Relaxed structures from a DFT study of Be on Ga's site next to Fe on Ga's site in Ga2O3 (C2/m); at a 6-fold site of Ga and a 4-fold site of Ga

They can include metastable forms, forms that only their symmetry keeps from distorting, and reference structures, such as a clean host or a free molecule. Many lattices were held, and may come from another functional. Learned potentials proposed many of the starting structures, and made any amorphous part.

A supercell with the defect (1 Be, 1 Fe, 30 Ga and 48 O atoms, net moment 4 μB), relaxed in r2SCAN:
80
Lattice="-7.5171 -1.5199 5.6388 -6.1283 7.5996 -0.0022 -4.7395 -7.5996 -5.6432" pbc="T T T"
O -8.839 -3.036 -5.281
Ga -6.948 -6.075 -4.597
Ga -6.953 -3.032 -4.591
O -5.038 -6.076 -4.268
O -11.161 -1.519 -4.257
Ga -4.05 -4.552 -3.983
Ga -10.158 -3.033 -3.957
Ga -10.17 0.004 -3.986
O -7.29 -1.47 -3.452
O -7.303 -7.597 -3.437
O -7.304 -4.549 -3.419
O -9.69 -6.083 -2.196
O -9.662 -3.052 -2.185
O -3.61 -1.489 -2.205
O -9.662 0.002 -2.222
O -9.697 3.072 -2.219
Ga -12.96 -3.041 -1.685
Ga -6.821 -1.393 -1.67
Ga -12.915 0.017 -1.677
Ga -6.806 -4.538 -1.646
Ga -6.816 4.441 -1.639
O -11.973 -4.571 -1.381
O -5.864 -2.975 -1.378
O -11.942 -1.526 -1.386
O -5.906 0.18 -1.386
O -11.921 1.539 -1.384
Be -6.697 1.542 -1.269
O -5.883 2.891 -1.339
Ga -10.065 -7.612 -1.064
Ga -3.943 -3.019 -1.051
Ga -3.983 0.03 -1.051
Ga -9.966 1.533 -1.073
Ga -10.069 -4.571 -1.038
Ga -10.032 -1.513 -1.047
O -14.298 -3.04 -0.374
O -8.153 -1.521 -0.353
O -14.285 -0.018 -0.399
O -2.051 -0.009 -0.351
O -8.065 1.534 -0.388
O -8.174 4.563 -0.359
O -8.15 -4.632 -0.302
O -10.23 -6.087 0.344
O -4.115 -1.507 0.343
O -10.201 0.009 0.339
O -10.211 3.038 0.334
O -10.207 -3.058 0.362
O -16.344 -1.502 0.352
O -4.092 1.521 0.37
Ga -14.441 -1.508 0.995
Ga -8.313 0.015 1.022
Ga -8.314 3.033 1.016
Ga -8.338 6.085 1.029
Ga -8.327 -3.039 1.062
Fe -14.452 1.492 1.059
O -12.558 -4.55 1.361
O -6.421 -3.059 1.374
O -12.544 -1.501 1.354
O -6.414 -0.002 1.389
O -12.538 1.512 1.356
O -6.415 3.05 1.408
Ga -11.563 -3.031 1.653
Ga -5.433 -1.532 1.663
Ga -11.526 0 1.672
Ga -5.425 1.523 1.677
Ga -11.531 3.032 1.651
O -14.756 0.161 2.114
O -8.684 -4.589 2.216
O -8.688 -1.523 2.198
O -8.696 1.524 2.191
O -8.707 4.559 2.188
O -11.028 0.002 3.434
O -11.115 3.011 3.438
O -11.1 6.057 3.436
Ga -8.236 -1.561 3.979
Ga -8.242 1.502 3.973
O -7.24 -0.024 4.261
O -13.373 4.5 4.261
Ga -11.486 1.494 4.595
Ga -11.462 4.539 4.591
O -9.567 1.523 5.294

A supercell with the defect (1 Be, 1 Fe, 30 Ga and 48 O atoms, net moment 4 μB), relaxed in HSE06:
80
Lattice="-7.5171 -1.5199 5.6388 -6.1283 7.5996 -0.0022 -4.7395 -7.5996 -5.6432" pbc="T T T"
O -8.834 -3.034 -5.273
Ga -6.941 -6.074 -4.598
Ga -6.949 -3.034 -4.589
O -5.028 -6.076 -4.27
O -11.152 -1.516 -4.261
Ga -4.053 -4.551 -3.983
Ga -10.163 -3.031 -3.963
Ga -10.168 0.005 -3.986
O -7.265 -1.464 -3.454
O -7.276 -7.596 -3.44
O -7.282 -4.548 -3.42
O -9.714 -6.085 -2.195
O -9.689 -3.047 -2.188
O -3.634 -1.488 -2.205
O -9.684 0.007 -2.218
O -9.722 3.072 -2.217
Ga -12.949 -3.04 -1.686
Ga -6.822 -1.389 -1.669
Ga -12.907 0.02 -1.682
Ga -6.8 -4.532 -1.648
Ga -6.817 4.435 -1.642
O -11.977 -4.569 -1.375
O -5.869 -2.97 -1.378
O -11.948 -1.523 -1.381
O -5.912 0.178 -1.369
O -11.929 1.544 -1.382
O -5.887 2.892 -1.321
Be -6.687 1.541 -1.213
Ga -10.072 -7.617 -1.069
Ga -3.986 0.031 -1.052
Ga -9.972 1.536 -1.068
Ga -10.069 -4.567 -1.044
Ga -3.947 -3.017 -1.05
Ga -10.035 -1.51 -1.046
O -14.298 -3.041 -0.39
O -8.158 -1.517 -0.36
O -14.285 -0.02 -0.417
O -2.052 -0.011 -0.36
O -8.069 1.536 -0.376
O -8.176 4.56 -0.367
O -8.153 -4.626 -0.32
O -10.211 3.038 0.348
O -10.228 -6.085 0.351
O -10.206 -3.057 0.372
O -16.341 -1.504 0.356
O -4.112 -1.508 0.353
O -10.201 0.011 0.353
O -4.088 1.52 0.38
Ga -14.433 -1.52 0.972
Ga -8.314 0.013 1.033
Fe -14.453 1.487 1.037
Ga -8.312 3.033 1.024
Ga -8.332 6.086 1.027
Ga -8.326 -3.043 1.067
O -12.552 -4.551 1.359
O -6.418 -3.06 1.367
O -12.542 -1.503 1.351
O -6.41 0 1.388
O -12.538 1.509 1.351
O -6.407 3.049 1.407
Ga -11.544 3.029 1.648
Ga -11.568 -3.032 1.653
Ga -5.441 -1.532 1.656
Ga -11.538 0 1.671
Ga -5.426 1.522 1.678
O -14.752 0.171 2.076
O -8.661 -4.595 2.214
O -8.666 -1.528 2.202
O -8.671 1.523 2.201
O -8.679 4.563 2.189
O -11.055 0.001 3.432
O -11.14 3.007 3.433
O -11.127 6.054 3.43
Ga -8.23 -1.566 3.983
Ga -8.233 1.502 3.98
O -7.247 -0.027 4.268
O -13.381 4.494 4.264
Ga -11.488 1.492 4.593
Ga -11.468 4.535 4.582
O -9.567 1.521 5.286

A supercell with the defect (1 Be, 1 Fe, 30 Ga and 48 O atoms, net moment 4 μB), relaxed in PBEsol:
80
Lattice="-7.5171 -1.5199 5.6388 -6.1283 7.5996 -0.0022 -4.7395 -7.5996 -5.6432" pbc="T T T"
O -8.839 -3.036 -5.282
Ga -6.948 -6.075 -4.596
Ga -6.951 -3.033 -4.588
O -5.037 -6.078 -4.267
O -11.159 -1.521 -4.255
Ga -4.052 -4.553 -3.984
Ga -10.156 -3.034 -3.954
Ga -10.172 0.002 -3.983
O -7.291 -1.468 -3.453
O -7.308 -7.598 -3.438
O -7.31 -4.55 -3.419
O -9.683 -6.083 -2.196
O -9.654 -3.054 -2.183
O -3.607 -1.492 -2.204
O -9.657 0.001 -2.221
O -9.692 3.07 -2.221
Ga -12.957 -3.043 -1.688
Ga -6.821 -1.396 -1.671
Ga -12.918 0.014 -1.678
Ga -6.81 -4.541 -1.645
Ga -6.814 4.446 -1.635
O -11.973 -4.572 -1.382
O -5.869 -2.978 -1.379
O -11.944 -1.528 -1.387
O -5.908 0.177 -1.393
O -11.926 1.536 -1.383
Be -6.707 1.543 -1.294
O -5.884 2.895 -1.344
Ga -10.063 -7.611 -1.063
Ga -3.947 -3.021 -1.054
Ga -3.988 0.029 -1.055
Ga -9.971 1.532 -1.075
Ga -10.067 -4.574 -1.038
Ga -10.034 -1.514 -1.049
O -14.296 -3.042 -0.376
O -8.153 -1.521 -0.352
O -14.285 -0.025 -0.4
O -2.052 -0.01 -0.351
O -8.069 1.535 -0.39
O -8.175 4.562 -0.358
O -8.149 -4.64 -0.293
O -10.226 -6.089 0.348
O -4.117 -1.508 0.342
O -10.203 0.009 0.339
O -10.214 3.038 0.332
O -10.208 -3.059 0.363
O -16.342 -1.5 0.357
O -4.093 1.521 0.368
Ga -14.435 -1.509 0.99
Ga -8.313 0.017 1.023
Ga -8.313 3.032 1.017
Ga -8.338 6.085 1.031
Ga -8.326 -3.036 1.067
Fe -14.448 1.5 1.068
O -12.555 -4.551 1.361
O -6.42 -3.058 1.375
O -12.541 -1.499 1.355
O -6.413 -0.001 1.388
O -12.539 1.513 1.355
O -6.413 3.051 1.407
Ga -11.533 3.033 1.65
Ga -11.565 -3.032 1.655
Ga -5.434 -1.53 1.664
Ga -11.526 0.003 1.674
Ga -5.427 1.523 1.677
O -14.738 0.178 2.12
O -8.685 -4.584 2.22
O -8.693 -1.52 2.199
O -8.701 1.524 2.191
O -8.713 4.558 2.187
O -11.022 0.002 3.434
O -11.11 3.011 3.436
O -11.096 6.058 3.436
Ga -8.235 -1.559 3.979
Ga -8.241 1.502 3.972
O -7.241 -0.023 4.262
O -13.374 4.504 4.263
Ga -11.489 1.495 4.591
Ga -11.46 4.54 4.586
O -9.567 1.523 5.294

A supercell with the defect (1 Be, 1 Fe, 30 Ga and 48 O atoms, net moment 4 μB), relaxed in RPBE:
80
Lattice="-7.5171 -1.5199 5.6388 -6.1283 7.5996 -0.0022 -4.7395 -7.5996 -5.6432" pbc="T T T"
O -8.853 -3.034 -5.293
Ga -6.967 -6.079 -4.581
Ga -6.965 -3.032 -4.581
O -5.057 -6.083 -4.255
O -11.173 -1.528 -4.243
Ga -4.067 -4.553 -3.99
Ga -10.178 -0.002 -3.984
Ga -10.15 -3.035 -3.945
O -7.364 -7.602 -3.414
O -7.358 -4.549 -3.407
O -7.346 -1.472 -3.441
O -9.638 -6.085 -2.202
O -9.608 -3.061 -2.183
O -3.551 -1.491 -2.212
O -9.609 -0.008 -2.237
O -9.652 3.074 -2.242
Ga -12.973 -3.046 -1.694
Ga -6.819 -1.392 -1.672
Ga -12.931 0.017 -1.659
Ga -6.816 -4.543 -1.64
Ga -6.801 4.449 -1.626
O -11.974 -4.576 -1.398
O -5.861 -2.979 -1.388
O -11.945 -1.53 -1.397
O -5.902 0.188 -1.436
O -11.915 1.536 -1.393
Be -6.731 1.555 -1.445
O -5.869 2.894 -1.369
Ga -10.066 -7.602 -1.057
Ga -3.936 -3.022 -1.068
Ga -10.029 -1.519 -1.059
Ga -3.989 0.031 -1.062
Ga -9.948 1.531 -1.099
Ga -10.065 -4.582 -1.039
O -14.287 -3.031 -0.355
O -8.046 1.536 -0.432
O -8.162 4.568 -0.353
O -8.139 -4.65 -0.268
O -8.138 -1.531 -0.345
O -14.275 0.002 -0.336
O -2.047 -0.012 -0.332
O -10.251 -6.097 0.341
O -4.132 -1.506 0.329
O -10.204 0.005 0.316
O -10.214 3.039 0.308
O -10.214 -3.066 0.352
O -16.348 -1.49 0.358
O -4.103 1.52 0.36
Ga -14.444 -1.503 1.033
Ga -8.309 0.018 1.003
Ga -8.311 3.027 0.996
Ga -8.355 6.084 1.046
Ga -8.326 -3.039 1.067
Fe -14.451 1.489 1.118
O -12.571 -4.543 1.373
O -6.419 -3.063 1.398
O -12.54 -1.494 1.368
O -6.417 -0.006 1.394
O -12.519 1.514 1.382
O -6.42 3.052 1.418
Ga -11.558 -3.03 1.657
Ga -5.424 -1.531 1.678
Ga -11.497 0.002 1.679
Ga -5.427 1.522 1.675
Ga -11.501 3.035 1.656
O -8.726 -4.598 2.231
O -8.738 -1.524 2.195
O -14.753 0.171 2.236
O -8.742 1.522 2.173
O -8.767 4.549 2.188
O -10.96 0.001 3.434
O -11.044 3.019 3.438
O -11.037 6.072 3.441
Ga -8.255 -1.558 3.973
Ga -8.26 1.501 3.956
O -7.244 -0.023 4.244
O -13.361 4.513 4.247
Ga -11.48 1.497 4.584
Ga -11.445 4.55 4.586
O -9.559 1.526 5.307
